orthorhombic MgNiSiO$_4$ (#74) | r²SCAN+U | bulk elastic modulus 208 GPa
tetragonal MgZn$_4$Se$_5$ (#82) | r²SCAN+rVV10 | bulk elastic modulus 64 GPa
triclinic Hg$_8$Cd$_7$IrTe$_8$Se$_8$ (#1) | r²SCAN+rVV10 | bulk elastic modulus 48 GPa
monoclinic Mg$_3$WO$_6$ (#14) | r²SCAN+rVV10 | bulk elastic modulus 160 GPa
cubic Zr$_3$GeO$_8$ (#215) | r2SCAN | bulk elastic modulus 237 GPa
trigonal Sb$_4$SiSe$_4$ (#164) | r²SCAN+rVV10 | bulk elastic modulus 35 GPa
orthorhombic HfGa (#57) | r2SCAN | bulk elastic modulus 128 GPa
AgSbSe3 (C2/m) | r²SCAN+rVV10 | bulk elastic modulus 37 GPa